Simulation summary

compound, case, method, remark, result
gas-phase reaction SnH3(OSiMe3) → SnH3 + OSiMe3, -, ωB97M-V//PBE0-D3(BJ), not checked against measurements, bond dissociation enthalpy at 298 K 393.4 kJ/mol; Gibbs energy of reaction at 298 K and 1 bar 347 kJ/mol; Gibbs energy of reaction at 500 K and 1 bar 313 kJ/mol; Gibbs energy of reaction at 700 K and 1 bar 280 kJ/mol
the reaction Al(EtCp)Cl* → AlCl* + (EtCp)* on Al/Ir-terminated IrAl(110), -, r²SCAN+rVV10//rev-vdW-DF2, this method puts whole depositions too far uphill, reaction energy (each species adsorbed separately) 0.22 eV
ZnMe2 adsorbed on bare wurtzite ZnO(10-10), "coverage 0.75 per nm², reacted: split into ZnCH3 (on O) and CH3 (on Zn), 1 Zn-C bond opened", RPBE-D3//r²SCAN+rVV10, not checked against measurements; other products may be lower, reactive adsorption energy from the gas (negative if exothermic) -1.34 eV
SnCl₂I₂ → SnClI₂ + Cl (gas phase), -, r²SCAN-D4//ωB97X-D3(BJ), not checked against measurements, bond dissociation energy at 0 K 3.34 eV
the reaction Al(CH3)2* + CuCl* → Al(CH3)2Cl* + Cu* on Al-terminated θ-CuAl2(001), -, rev-vdW-DF2, this method puts whole depositions too far uphill; the surface itself rearranges, reaction energy (each species adsorbed separately) -0.32 eV
gaseous V(NEtMe)3, name: tris(ethylmethylamido)vanadium, ωB97X-D3(BJ), -, shortest V-N distance (center to ligand) 1.874 Å; longest V-N distance (center to ligand) 1.882 Å; smallest N-V-N angle 114 degrees; largest N-V-N angle 119 degrees
"silicon nitride Si-N scission by OH⁻ with N(CH₃)₄⁺ (aqueous, cluster model Si(NH₂)₃-NHSiH₃)", "associative reaction path, 1 M etchant as a preformed complex, 3 added explicit waters", ωB97M-V/C-PCM//B3LYP-D4, this method missed its lab check, "Gibbs energy of the reactant complex relative to the separated reactants (25 °C) 29.7 kJ/mol; Gibbs energy of the first transition state relative to the separated reactants (Si-O forms, 25 °C) 74.9 kJ/mol; Gibbs energy of the first intermediate relative to the separated reactants (adduct, 25 °C) 39.0 kJ/mol; Gibbs energy of the second transition state relative to the separated reactants (H transfer, 25 °C) 35.5 kJ/mol; Gibbs energy of the second intermediate relative to the separated reactants (adduct, 25 °C) 26.9 kJ/mol; Gibbs energy of the third intermediate relative to the separated reactants (adduct, 25 °C) 81.2 kJ/mol"
bare (110)-oriented tantalum surface, "C atom (in CH3O; bonded to 3 H and O) of reacted MeOH (split into CH3O (on Ta) and H (on Ta)), adsorbate coverage of 0.81 per nm²", RPBE ΔSCF on r²SCAN+rVV10 geometries, not checked against measurements; other products may be lower, "core-level C 1s binding-energy shift (relative to C bonded to 3 H and O in gaseous MeOH, after adding the adsorbate-free surface's work function) -1.51 eV"
gaseous Hf(NH2)4, name: tetraamidohafnium, ωB97M-V without VV10//ωB97X-D3(BJ), not checked against measurements, mean static electronic polarizability 11.9 Å³
gas-phase reaction MoOF4 + HOSiH2OSiH2OH → MoO(OSiH2OSiH2OH)F3 + HF, path: proton relay through the neighboring OH; second reactant: a molecular model of a pair of neighbouring silanols; surface modeled: silica, ωB97M-V//ωB97X-D3(BJ), -, Eckart tunneling factor at the highest transition state (100 °C) 1; Eckart tunneling factor at the highest transition state (200 °C) 1; Eckart tunneling factor at the highest transition state (300 °C) 1; Eckart tunneling factor at the highest transition state (400 °C) 1
"zinc-doped Hf₀.₅Zr₀.₅O₂ in the polar Pca2_1 phase, Zn on 9.38% of cation sites with compensating V_O on 4.69% of O sites", "fully relaxed, one Zr₁₅Hf₁₄Zn₃O₆₁ special quasirandom structure (SQS), single-domain, x_1 along the long axis and x_3 along P, with P referenced to fluorite", PBEsol, not checked against measurements; linear only in small strains, elastic constant C11 322 GPa; elastic constant C22 339 GPa; elastic constant C33 340 GPa; elastic constant C23 117 GPa; elastic constant C13 104 GPa; elastic constant C12 132 GPa
gaseous CdF2, name: cadmium difluoride, ωB97M-V//ωB97X-D3(BJ), -, Cd 5s share of the extra electron's orbital in the relaxed anion 64 %; F 2p share of the extra electron's orbital in the relaxed anion 14 %; share of the extra electron's orbital in the relaxed anion that lies outside the free atoms' occupied shells 19 %; root-mean-square radius of the extra electron's orbital in the relaxed anion 2.0 Å
pristine β-Si₃N₄(101̄0), "surface Si atom (bonded to 3 N, and to Cl of the adsorbate; 0.4 Å above the adsorbate-free surface's top heavy atom) beside reacted AlMe2Cl (split into CH3Al (on N), CH3 (on Si) and Cl (on Si)), adsorbate coverage of 0.76 per nm²", r²SCAN ΔSCF on r²SCAN+rVV10 geometries, "its lab check passed, but had no case like this; other products may be lower", "core-level Si 2p3/2 binding energy (from the vacuum level of the adsorbate-free surface, calibrated to one measured line) 108.35 eV; core-level Si 2p3/2 binding-energy shift (relative to the substrate's own line) 0.96 eV; initial-state part of the Si 2p3/2 shift (relative to the substrate's own line) 0.86 eV; final-state (screening) part of the Si 2p3/2 shift (relative to the substrate's own line) 0.10 eV"
amorphous InGaZnO4 of low density (4.75 g/cm³), "O atom (bonded to 1 In and 2 Zn; 2.84 Å from the defect) at interstitial H (charge -1; as H on metal; nearest metals Zn at 1.7 Å, In at 1.9 Å, In at 3.4 Å, Zn at 3.5 Å and Ga at 3.5 Å)", HSE06 on r²SCAN geometries, such values missed their lab check; a learned potential made the glass; usually not the lowest form at this charge; includes a lasting rearrangement of the glass, quadrupole coupling C_Q of ¹⁷O 4.45 MHz
monoclinic HfO2(001) between TaN(001) electrodes, Hf atom (bonded to 5 O at 1.94 to 2.17 Å; 2.9 Å into the monoclinic HfO2(001) from the electrode's outer plane) in a stack, r²SCAN ΔSCF, "atoms' shifts narrowly missed their lab check; one small model of the interface; the stack has a lower, rebuilt form; a final state screened by an electron from the metal, up to 1 eV under the poorly screened one; the oxide's binding energies are probably too high", "difference of the Hf 4f binding energy from that of gaseous HfF4 (the solid's counted from the Fermi level, and the gas's from the vacuum level) -8.76 eV"
SiH₂Br on Si-terminated NbSi₂(101̄2), -, optB88-vdW//rev-vdW-DF2, "the same calculation in rev-vdW-DF2 missed its lab check; some starts fell apart, so it may be short-lived", "formation energy (against SiH4(g), HBr(g) and H2(g)) -1.65 eV"
bare (111)-oriented aluminum surface, "surface Al atom (bonded to 6 Al, and to C of the adsorbate; 0.7 Å above the adsorbate-free surface's top heavy atom) beside reacted GaMe3 (split into C2H6Ga (on Al) and CH3 (on Al)), adsorbate coverage of 0.91 per nm²", r²SCAN+rVV10, other products may be lower, shortest bond length Al-Al 2.85 Å; longest bond length Al-Al 2.91 Å; bond length Al-C (to the adsorbate) 2.00 Å
"dried amorphous SiO2, with strained, exposed Si and 1.4 free OH per nm²", "reaction O-H* + SiMe3(NMe2) → O-SiMe3* + HNMe2 (first ligand exchange), surface cell area 1.45 nm²", r²SCAN+rVV10, not checked against measurements; a more strongly bound state lies off this path; one patch of a glass that a learned potential made, adsorption energy before reaction (negative if bound) -1.01 eV
metathesis reaction Rh(CH₂CHCH₂)₃ + AlCl₃ → Rh(CH₂CHCH₂)₂Cl + Al(CH₂CHCH₂)Cl₂ in the gas phase, -, transition-state theory with Eckart tunneling on PW6B95-D3(BJ)//ωB97X-D3(BJ), "not checked against measurements; in ωB97M-V at 300 °C it's limited by the products' separation, so only an upper bound; overstated, as the saddle lies below the reactants", "log10 of the rate constant in cm³ molecule⁻¹ s⁻¹ (100 °C, high-pressure limit) -19.5; log10 of the rate constant in cm³ molecule⁻¹ s⁻¹ (200 °C, high-pressure limit) -17.0; log10 of the rate constant in cm³ molecule⁻¹ s⁻¹ (300 °C, high-pressure limit) -15.3; log10 of the rate constant in cm³ molecule⁻¹ s⁻¹ (400 °C, high-pressure limit) -14.1"
reaction IrF₃(OH)(g) + e⁻ → IrF₂(OH)⁺(g) + F(g) + 2e⁻, -, B2GP-PLYP-D3(BJ)//ωB97X-D3(BJ), not checked against measurements, thermochemical threshold energy at 0 K 13.40 eV
aqueous [Co(NH3)5(OH)]²⁺, "octahedral, singlet", ωB97M-V/SMD//B3LYP-D4 with no outer waters, -, intrinsic atomic orbital charge on Co 1.33 e; mean intrinsic atomic orbital charge per ammonia ligand 0.26 e; intrinsic atomic orbital charge on the hydroxide ligand -0.63 e; intrinsic atomic orbital charge on the most positive H 0.368 e
intermediate formed during Cl⁻-induced Zr–O scission of the ZrO₂ model cluster Zr(OH)₃-OZr(OH)₃ in water, "3 further explicit waters, etchant at 1 mol/L, a path on which the metal first binds the new group; at this point: with the bond whole and a new group other than water on the metal", ωB97M-V/SMD//B3LYP-D4, -, Zr-O Wiberg bond order (bond to the leaving group) 0.41; intrinsic atomic orbital charge on the central Zr 1.63 e; intrinsic atomic orbital charge on the leaving O -0.84 e; Zr-Cl Wiberg bond order (new bond) 0.51
"Al-terminated D023 Al3Zr(001) with a flat, clean surface", "terminated with the top layer 2.14 Å above the next (Al/Zr) layer, (1×1) surface cell", LAK + Boltzmann transport, the same calculation in r2SCAN missed its lab check on pure metals, "diffuseness 1 - p of electron scattering (share of drift momentum lost, 0 if specular) 0.054; added resistivity times thickness per surface of a thick film 1.35 μΩ cm nm; diffuseness 1 - p of electron scattering (share of drift momentum lost, 0 if specular) (before relaxation) 0.047; added resistivity times thickness per surface of a thick film (if it were fully diffuse) 24.90 μΩ cm nm"
"Pbcn-phase Hf₀.₅Zr₀.₅O₂ with Al and Ta substituting 6.25% and 6.25% of the cations, respectively", "fully relaxed, single Hf₁₄Zr₁₄Al₂Ta₂O₆₄ SQS", r²SCAN+rVV10, -, effective coordination number of Ta 5.8; mean bond length of Ta 1.982 Å; effective coordination number of O 2.9; mean bond length of O 2.066 Å